At the r2SCAN+rVV10 level, the reaction Zr(OiPr)3* + iPrOH(g) → Zr(OiPr)4* + H* (on O) at a top Zr atom (originally bonded to 6 O) on bare m-ZrO2(-111) surface (1.33 nm² surface cell) (remark: not checked against measurements; a state may be metastable; crowded by its periodic images; the last uptake includes an O atom's return to its site) shows a reaction energy of the ligand's uptake of -0.84 eV.
At the ωB97M-V//r2SCAN+rVV10 level, the reaction ZrBr3* + F* + SiBr4(g) → ZrBr4* + SiFBr3(g) at the added Zr atom (originally bonded to 6 F) on β-ZrF4(100) + 1 ZrF4 unit (1.54 nm² surface cell) (remark: not checked against measurements; a state may be metastable) shows a reaction energy of the ligand's uptake of 0.02 eV.